First-principles data

Calculations on β-silicon nitride (#176) (starting from the P63 structure) with r²SCAN (remark: doubtful: it includes the strain energy of another functional's geometry) yield an energy relative to the P31c structure of -3.07 meV/atom.